Calculated properties

| compound | case | functional | Bader charge of the reacting Ir atom at the transition state [e] |
|---|---|---|---|
| bare Ir(111) facet | reaction O2 → O* + O* (dissociative adsorption), slab model with a 1.02 nm² lateral cell | r²SCAN+rVV10 | 0.19 |